Simulation summary

At the WC level, Sr2ZrPbO6 (P4/mmm) shows a lowest optical phonon at the zone centre (negative if imaginary) of -180.7 cm⁻¹.
At the PET-OMat-S (machine-learned potential) level, ZrTiWN<sub>3</sub> (P3m1) shows a lowest optical phonon at the zone centre (negative if imaginary) of 106.2 cm⁻¹.
According to PBEsol, InGaPSb (Pmm2) has a lowest optical phonon at the zone centre (negative if imaginary) of 52.50 cm⁻¹.
At the GFN1-xTB (tight binding) level, GeSi<sub>5</sub> (P3m1) (at p = 3 GPa) shows a lowest optical phonon at the zone centre (negative if imaginary) of 50.12 cm⁻¹.
According to rSCAN, HfNiSi (F-43m) ((001)-plane biaxial strain: -2.25%) has a lowest optical phonon at the zone centre (negative if imaginary) of 248.6 cm⁻¹.
According to MACE-MPA-0+D3(BJ) (machine-learned potential), CuAu-ordered AgInSe<sub>2</sub> ((110)-plane biaxial strain: +1.5%) has a lowest optical phonon at the zone centre (negative if imaginary) of 23.23 cm⁻¹.
According to PBEsol, K<sub>2</sub>PdBr<sub>4</sub> (P4/mmm) has a lowest optical phonon at the zone centre (negative if imaginary) of 47.34 cm⁻¹.
According to MACE-MPA-0 (machine-learned potential), Sc4Al3N7 (Immm) has a lowest optical phonon at the zone centre (negative if imaginary) of -93.54 cm⁻¹.
At the r²SCAN level, YLu<sub>3</sub>Ni<sub>4</sub>Sb<sub>4</sub> (P-43m) (at p = 9 GPa) shows a lowest optical phonon at the zone centre (negative if imaginary) of 93.45 cm⁻¹.
According to SevenNet-0+D3(BJ) (machine-learned potential), NaMgHBr<sub>2</sub> (P2/m) has a lowest optical phonon at the zone centre (negative if imaginary) of 59.91 cm⁻¹.
At the PBEsol level, scheelite SrWO<sub>4</sub> (I4<sub>1</sub>/a) shows a lowest optical phonon at the zone centre (negative if imaginary) of 67.27 cm⁻¹, a mean electronic relative permittivity of 3.646, a long-wavelength refractive index (mean over directions) of 1.909 and a birefringence (extraordinary less ordinary index) of 0.017. Experiment gives it a refractive index of 1.8719 (at 589 nm, along c).
At the PBE level, Ag2TaNbO6 (P4/mmm) shows a lowest optical phonon at the zone centre (negative if imaginary) of -170.3 cm⁻¹.
At the PBEsol level, Ti3AlN (Pm-3m) (at 1.5 GPa) shows a lowest optical phonon at the zone centre (negative if imaginary) of 122.9 cm⁻¹.
At the SevenNet-0 (machine-learned potential) level, hexagonal CrSi<sub>2</sub> ((0001)-plane biaxial strain: -2.25%, cell clamped out of plane) shows a lowest optical phonon at the zone centre (negative if imaginary) of 118.1 cm⁻¹.
At the GFN1-xTB (tight binding) level, AlB<sub>3</sub>N<sub>2</sub>P<sub>2</sub> (Imm2) (remark: doubtful: it relaxed to a cell whose proportions differ from the given one's by over 8%) shows a lowest optical phonon at the zone centre (negative if imaginary) of -78.07 cm⁻¹.
At the PBEsol level, α-rhombohedral B ((10-10)-plane biaxial strain: -2.4%) shows a lowest optical phonon at the zone centre (negative if imaginary) of 486.5 cm⁻¹, a mean electronic relative permittivity of 9.586 and a long-wavelength refractive index (mean over directions) of 3.096. Experimentally, unstrained B (beta-rhombohedral, R-3m) has an electronic permittivity of 8.4 (polycrystal, short-wavelength side of the 21 um absorption band). Experimentally, unstrained B (β-B, R-3m) has a refractive index of 3.2 (at 1000 nm).
According to r²SCAN, CuAu-ordered GaAs<sub>0.5</sub>Sb<sub>0.5</sub> ((001)-plane biaxial strain: +3%) has a lowest optical phonon at the zone centre (negative if imaginary) of 75.99 cm⁻¹.
At the PET-MAD-S 1.6 (machine-learned potential) level, Cd2P2O7 (C2/m) shows a lowest optical phonon at the zone centre (negative if imaginary) of 69.95 cm⁻¹.
According to PET-OMat-S (machine-learned potential), Fe<sub>3</sub>CoB<sub>4</sub> (Pm) has a lowest optical phonon at the zone centre (negative if imaginary) of 196.0 cm⁻¹.
At the PET-OMat-S (machine-learned potential) level, a sheet of BN (+2% in-plane biaxial strain) shows a lowest optical phonon at the zone centre (negative if imaginary) of 792.0 cm⁻¹.
At the PBE level, LaZnPO (P4/nmm) (+0.5% biaxial strain in the (100) plane) shows a lowest optical phonon at the zone centre (negative if imaginary) of 55.96 cm⁻¹.
According to vdW-DF-cx, CoN<sub>2</sub> (P-3m1) has a lowest optical phonon at the zone centre (negative if imaginary) of -242.0 cm⁻¹.
According to PBEsol, PbSi<sub>3</sub>C<sub>4</sub> (Amm2) has a lowest optical phonon at the zone centre (negative if imaginary) of 118.5 cm⁻¹.
At the PET-OMat-S (machine-learned potential) level, Nb<sub>6</sub>CP<sub>5</sub> (P2/m) shows a lowest optical phonon at the zone centre (negative if imaginary) of -128.2 cm⁻¹.
At the LDA level, CsCl-type NiAl (under uniaxial strain of +2% in the [111] direction) shows a lowest optical phonon at the zone centre (negative if imaginary) of 286.0 cm⁻¹.
At the PET-OMat-S (machine-learned potential) level, IrCo<sub>2</sub>Ni (P3m1) shows a lowest optical phonon at the zone centre (negative if imaginary) of 46.61 cm⁻¹.
At the PET-OMAD-S+D3(BJ) (machine-learned potential) level, ordered InSe<sub>0.5</sub>S<sub>0.5</sub> (P3m1) shows a lowest optical phonon at the zone centre (negative if imaginary) of 25.97 cm⁻¹.
At the LDA level, Sr<sub>2</sub>PbSnO<sub>6</sub> (P4/mmm) shows a lowest optical phonon at the zone centre (negative if imaginary) of -122.0 cm⁻¹.
At the optB88-vdW level, 1T-NbSe<sub>2</sub> ((0001)-plane biaxial strain: -1.5%) shows a lowest optical phonon at the zone centre (negative if imaginary) of 142.2 cm⁻¹.
According to PET-OMAD-S (machine-learned potential), AgCu (P4/mmm) has a lowest optical phonon at the zone centre (negative if imaginary) of 152.8 cm⁻¹.
According to SevenNet-0 (machine-learned potential), VPt<sub>2</sub>NiSi<sub>2</sub> (Pmc2<sub>1</sub>) has a lowest optical phonon at the zone centre (negative if imaginary) of -39.74 cm⁻¹.
At the PET-OMat-S (machine-learned potential) level, ScInBN<sub>3</sub> (C2/m) shows a lowest optical phonon at the zone centre (negative if imaginary) of -655.2 cm⁻¹.